Computed values

[HSE06 hybrid DFT] AlN, Tc replacing Al (Tc_Al), charge +2, spin 1, about C3v symmetry, nucleus: N with 1 Tc at 1.94 Å and 3 Al at 1.96 Å, 1.94 Å from the atom with the most spin: nitrogen-14 hyperfine interaction tensor eigenvalue closest to zero = 0.92 MHz, intermediate-magnitude principal value of the ¹⁴N hyperfine tensor = 0.92 MHz, principal ¹⁴N hyperfine coupling constant of largest magnitude = -4.69 MHz, core spin-polarisation contribution to the ¹⁴N Fermi contact term = -2.29 MHz